Q: What does rev-vdW-DF2 give for Mo₃Se₄Te₂ in Cm (under an applied pressure of 4.5 GPa)?
A: The density is 7.693 g cm⁻³, the average nearest-neighbor distance is 2.538 Å and the average nearest-neighbor distance at the 6-coordinate Mo site is 2.617 Å.